NiCo2O6 (C2/m, #12) | r2SCAN+U+rVV10 | electron effective mass 5.70 m_e